Calculated properties

Si: silicon with 3 B and 1 Ga added, and 3 Si removed, in charge state −1, structure ed2cf4 | r2SCAN meta-GGA | energy difference ΔE with respect to the starting configuration: -1.07 eV
CdInBr3 in Pnma | HSE06 hybrid DFT | magnetic moment: 0.00 μB/atom
Mg7O6(OH)2 in P-3m1, no. 164 | r2SCAN meta-GGA | cell volume per atom: 8.8 Å³ per atom
SnS (dopant: Na, doping density: 10^20.2/cm³, growth: 600 °C at anion share 0.7) | HSE (33% exact exchange) | E_A − E_V: 0.00140 eV
barium strontium silver silicide (BaSrAgSi) in Pmmn, no. 59 | DFT (PBE) | cell volume per atom: 32.9 Å³ per atom
Ga2Se2S in Cc, no. 9 | r2SCAN+rVV10 | density: 4.60 g/cc | energy relative to competing phases: 3 meV atom⁻¹ | cohesive energy per atom: 3.63 eV per atom
Ba2Pd2Al intermetallic in Fdd2, no. 43, (1 1 1) face, alternate slab termination | r2SCAN meta-GGA | specific surface energy: 0.61 J m⁻²
strontium calcium mercury oxide (SrCaHg2O4) in R-3m, no. 166 | r2SCAN meta-GGA | density: 6.58 g/cc | energy relative to competing phases: 14 meV atom⁻¹ | cohesive energy per atom: 3.89 eV per atom
ZnInGaO4 (indium gallium zinc oxide) in R3m, no. 160 | r2SCAN meta-GGA | magnetic moment: 0.00 μB/atom
ErFe2Si2 in I4/mmm | r2SCAN meta-GGA (remark: 4f moments left out) | maximum on-site magnetic moment: 2.57 μB | magnetization: 0.76 T | Fermi-level spin polarization magnitude: 12 % | energetic preference for ferromagnetism over the lowest-lying alternative ordering: 42 meV per magnetic atom
calcium lead mercury chloride (CaPbHg3Cl12) in C2, no. 5 | HSE06+D3 | E_f: -1.10 eV per atom
magnesium beryllium nitride (MgBe2N2) in P-3m1, no. 164 | HSE06 hybrid DFT | calculated E_g (direct): 6.60 eV
NbRh3B in Pm-3m | r2SCAN meta-GGA (remark: the magnetic order is undecided) | maximum on-site magnetic moment: 0.75 μB | magnetization: 0.17 T | Fermi-level spin polarization magnitude: 92 % | energetic preference for ferromagnetism over the lowest-lying alternative ordering: 0.0 meV per magnetic atom
BaGe2Cl6 in C2/m, (001) surface | HSE06, with the vacuum from r2SCAN+rVV10 | HSE06 ionization potential: 6.63 eV | HSE06 electron affinity of the most stable surface: 3.18 eV
AuIn2 (C1) with the In-richness parameter set to 0.2 | DFT (PBE) | work-function variation: 142 meV | mean value of the surface stress: 0.604 N/m
PbSiO3 (lead metasilicate) in Pnma, no. 62, aluminum at the silicon position | r2SCAN, against HSE06's band edges | donor ionization energy: 4.55 eV | acceptor level position above E_v: 1.27 eV | distance of the deepest charge transition level from the closer band edge: 1.27 eV
BaAl4 intermetallic in I4/mmm, no. 139, (1 1 0) face | r2SCAN meta-GGA | WF: 3.46 eV
B1 scandium antimonide | DFT (PBE) | density: 5.43 g/cc | energy relative to competing phases: -168 meV atom⁻¹ | cohesive energy per atom: 4.35 eV per atom | total DOS at the Fermi energy: 0.18 per eV per atom [lab value: cohesive energy 774 kJ/mol (heats of formation)]
orthorhombic LaScO3 in Pnma | r2SCAN+rVV10 | magnetic moment: 0.00 μB/atom
thorium nickel copper phosphide (Th2Ni4Cu4P) in Amm2, no. 38 | r2SCAN meta-GGA | density: 10.01 g/cc | energy relative to competing phases: 75 meV atom⁻¹ | cohesive energy per atom: 4.94 eV per atom | total DOS at the Fermi energy: 0.60 per eV per atom
HfO2: monoclinic HfO2 with 2 Al and 2 H added, and 2 Hf and 1 O removed, in charge state +2, structure 42f2a7 | Our DFT code (PBEsol) | energy difference ΔE with respect to the starting configuration: 0.07 eV
thallium niobium sulfide (TlNb6S8) in P-3, no. 147 | r2SCAN meta-GGA | density: 6.11 g/cc | energy relative to competing phases: -5 meV atom⁻¹ | cohesive energy per atom: 5.51 eV per atom | total DOS at the Fermi energy: 0.20 per eV per atom
rubidium yttrium telluride (RbYTe2) in P63/mmc, no. 194 | r2SCAN+rVV10 | density: 4.83 g/cc | energy relative to competing phases: -138 meV atom⁻¹ | cohesive energy per atom: 4.19 eV per atom
GaAs (dopant: Be, doping density: 10^19.62/cm³, growth: 725 °C at anion share 0.6) | VASP (PBEsol with hybrid band edges) | log₁₀(p/cm⁻³): 19.62 | compensating charge density (log10 of the value in cm⁻³): 17.04 | solute supersaturation Δμ: -0.151 eV
(5 1 0) TlPb2Cl2F5 surface in C2/m, no. 12 | r2SCAN+rVV10 (remark: perhaps lowered by a distortion) | specific surface energy: 0.11 J m⁻²
cobalt arsenide (Co3As) in Pm-3m, no. 221, (1 1 1) face, spin polarization neglected | DFT (PBE) | specific surface energy: 1.72 J m⁻²
In2O3: In2O3 with 3 O removed, in charge state +2, structure 2f0869 | Our DFT code (PBEsol) | energy difference ΔE with respect to the starting configuration: -0.07 eV
Cs4Pt8Cd3Zn in P2/m | DFT (PBE) | E_f: -0.23 eV per atom
EuZnAsF in P4/nmm | r2SCAN meta-GGA | cell volume per atom: 18.6 Å³ per atom
2H-YCuO2 in P63/mmc, no. 194 | r2SCAN+rVV10 | cell volume per atom: 15.2 Å³ per atom
TiHg in P4/nmm | r2SCAN+rVV10 | magnetic moment: 0.00 μB/atom
rubidium hafnium oxide (Rb4HfO4) in P-421c, no. 114 | r2SCAN meta-GGA | cell volume per atom: 22.2 Å³ per atom